When KAuC2 [P4/mmm] is calculated with r2SCAN, the CBM effective mass is 0.42 mₑ.
When trigonal Br6CaPuRb [No. 163] is calculated with r2SCAN+U, the E_hull is 7 meV atom⁻¹ and the crystal density is 3.89 g/cm3.
When PtInGa [P-62m] is calculated with r2SCAN, the zz component of the In electric-field-gradient tensor in its principal axis system is 1.72 ×10²¹ V/m², the ηQ(In) is 0.79, the absolute value of the nuclear quadrupole coupling constant of indium is 32.0 MHz, the highest-frequency In NQR line is 5.06 MHz, the zz component of the Ga electric-field-gradient tensor in its principal axis system is -2.63 ×10²¹ V/m² and the ηQ(Ga) is 0.81.
When orthorhombic Ca3S4Y [No. 65] is calculated with r2SCAN, the E_form is -2.40 eV/atom.
We ran r2SCAN on orthorhombic MoRu6Sc5 [No. 71] and found that its ħω_p is 5.20 eV, its square root of the mean-square Fermi velocity is 6.18 ×10⁵ m/s, its interconnect figure of merit ρλ is 12.0 ×10⁻¹⁶ Ω m², its lowest Drude plasma frequency is 4.82 eV, its maximum plasma frequency is 5.75 eV and its ρλ along the most favorable axis is 10.2 ×10⁻¹⁶ Ω m².
When monoclinic CoF8H2Na2 [No. 12] is calculated with HSE06, the largest absolute integrated magnetization in any Co atomic sphere is 0.89 μB.
When hexagonal SSn2Ti6 [No. 189] is calculated with r2SCAN, the product of resistivity and electron mean free path along the least favourable axis is 40.9 ×10⁻¹⁶ Ω m².
When orthorhombic GaRh4Sb [No. 63] is calculated with r2SCAN, the product of resistivity and electron mean free path along the least favourable axis is 28.8 ×10⁻¹⁶ Ω m².
We ran r2SCAN on tetragonal Pt3RuSi4Th2 [No. 115] and found that its Th 6d electron count per atom (filled states) is 2.9, its barycentre of the filled part of the Th 6d band referenced to the Fermi energy is -3.05 eV, its Th 5f electron count per atom (filled states) is 0.6, its barycentre of the filled part of the Th 5f band referenced to the Fermi energy is -2.19 eV, its Ru 4d electron count per atom (filled states) is 7.4 and its barycentre of the filled part of the Ru 4d band referenced to the Fermi energy is -2.69 eV.
When monoclinic AgAu3Pd4 [No. 10] is calculated with r2SCAN, the modulus of rigidity (G) is 43.4 GPa, the Young's modulus E is 119 GPa, the Poisson coefficient is 0.38, the crystal density is 14.5 g/cm3, the bulk modulus under hydrostatic loading is 161 GPa and the universal anisotropy factor AU is 1.1.
When LiNpNSe [R-3m] is calculated with r2SCAN, the zz component of the Li electric-field-gradient tensor in its principal axis system is 0.025 ×10²¹ V/m², the ηQ(Li) is 0.00, the absolute value of the nuclear quadrupole coupling constant of lithium is 0.024 MHz, the highest-frequency Li NQR line is 0.012 MHz, the zz component of the N electric-field-gradient tensor in its principal axis system is -0.017 ×10²¹ V/m² and the ηQ(N) is 0.00.
When trigonal Ge2In2La3Pt4 [No. 164] is calculated with r2SCAN, the absolute value of the nuclear quadrupole coupling constant of germanium is 18.7 MHz and the highest-frequency Ge NQR line is 3.11 MHz.
We ran r2SCAN on tetragonal GaP [No. 136] and found that its elastic constant C11 is 117 GPa, its elastic constant C12 is 63.8 GPa, its elastic constant C13 is 46.3 GPa, its elastic constant C33 is 175 GPa, its elastic constant C44 is 44.7 GPa and its elastic constant C66 is 36.2 GPa.
When orthorhombic Mg2NpO8Pt [No. 65] is calculated with r2SCAN, the N(EF) with SOC is 0.39 per eV per atom.
We ran r2SCAN on monoclinic CaPdZn [No. 12] and found that its mean Bader charge on calcium atoms is 1.37 e, its mean Bader charge on palladium atoms is -1.15 e and its mean Bader charge on zinc atoms is -0.22 e.
When C7H6CdN4S2 [P21/c] is calculated with r2SCAN+rVV10, the conduction-band effective mass along the bc-plane normal is 5.8 mₑ and the effective electron mass in the c direction is 19 mₑ.
When Hf7ZrO16 [P-1] is calculated with r2SCAN, the Hf 5d electron count per atom (filled states) is 1.7, the VBM-referenced center of mass of the occupied Hf 5d partial DOS is -3.41 eV, the Zr 4d electron count per atom (filled states) is 1.7, the VBM-referenced center of mass of the occupied Zr 4d partial DOS is -3.36 eV, the O 2p electron count per atom (filled states) is 4.9 and the VBM-referenced center of mass of the occupied O 2p partial DOS is -2.40 eV.
We ran r2SCAN on trigonal Fe8Mo3Zr [No. 156] and found that its mean Bader charge on zirconium atoms is 1.50 e, its mean Bader charge on molybdenum atoms is 0.19 e and its mean Bader charge on iron atoms is -0.26 e.
We ran r2SCAN on V12Al3Ge [Pmmm] and found that its shortest V–V distance is 2.37 Å, its minimum vanadium–germanium bond distance d_min is 2.65 Å and its minimum vanadium–aluminum bond distance d_min is 2.67 Å.
We ran r2SCAN on monoclinic Hf2N6Sc3Ta [No. 12] and found that its Im ε_inter at ħω = 0.5 eV is 79, its Im ε_inter at ħω = 0.75 eV is 36, its Im ε_inter at ħω = 1 eV is 26, its Im ε_inter at ħω = 1.25 eV is 10, its Im ε_inter at ħω = 1.5 eV is 5.3 and its Im ε_inter at ħω = 2 eV is 1.9.
We ran r2SCAN on Ba2GaIrO6 [Fm-3m] and found that its saturation magnetization is 0.18 T and its spin polarization ratio at the Fermi level is -100 %.
We ran r2SCAN+rVV10 on TaCl4F [I-4] and found that its elastic constant C11 is 20.6 GPa, its elastic constant C12 is 6.2 GPa, its elastic constant C13 is 6.9 GPa, its elastic constant C33 is 18.0 GPa, its elastic constant C44 is 5.9 GPa and its elastic constant C66 is 8.8 GPa.
We ran r2SCAN on tetragonal AgLaOSb [No. 129] and found that its N(EF) with SOC is 0.27 per eV per atom.
We ran r2SCAN on rhombohedral Cl6GeLi2Mg [No. 146] and found that its electron DOS effective mass is 4.5 mₑ, its conduction-band effective DOS at 300 K is 2.4e+20 per cm³, its energy separation between the two lowest conduction bands is 0.22 eV, its hole eff. mass is 6.6 mₑ, its DOS effective mass m*_DOS (holes) is 16 mₑ and its valence band effective density of states Nv at 300 K is 1.6e+21 per cm³.